Computed values

At the r2SCAN level, a Ga atom (bonded to 4 O; 3.48 Å from the defect) at an O vacancy holding two H (charge +2; as one H on metal and a hydroxyl; the missing O was bonded to 3 Ga; nearest metals Ga at 1.8 Å, Ga at 1.9 Å, Ga at 2.3 Å, Ga at 3.0 Å and Ga at 3.7 Å) in Ga2O3 (amorphous) (remark: not checked against measurements; a learned potential made the glass; without the cell's charged background, about 0.2 eV higher per unit of positive charge; with the core hole its sign may differ) shows an initial-state Ga 1s binding-energy shift (relative to its element's mean in the defect-free film) of 0.35 eV and an initial-state Ga 1s binding-energy shift (relative to the same atom without the defect) of 0.14 eV.
At the RPBE//r2SCAN+rVV10 level, the reaction HCl(g) → HCl(surface, split or whole) on initially bare amorphous InGaZnO4, after adsorbing 3.4 HCl per nm² (1.16 nm² cell) (remark: not checked against measurements; a rebuilt layer, which a real surface needn't reach; one patch of a glass that a learned potential made) shows a mean reaction energy (from zero up to this coverage) of -1.62 eV and a mean reaction energy (from 1.7 per nm² up to this coverage) of -1.53 eV.